{"formula": "perovskite YTiO₃", "sg": "Pnma", "xc": "HSEsol", "isotropic shear modulus [GPa]": 81.6, "isotropic Young's modulus [GPa]": 216, "isotropic Poisson's ratio": 0.324, "elastic constant C11 [GPa]": 331, "elastic constant C12 [GPa]": 170, "elastic constant C13 [GPa]": 178}
{"formula": "orthorhombic OsB₂", "xc": "optB86b-vdW", "isotropic shear modulus [GPa]": 167, "isotropic Young's modulus [GPa]": 425, "isotropic Poisson's ratio": 0.275, "elastic constant C11 [GPa]": 544, "elastic constant C12 [GPa]": 179, "elastic constant C13 [GPa]": 127, "measured": "Young's modulus = 410 GPa"}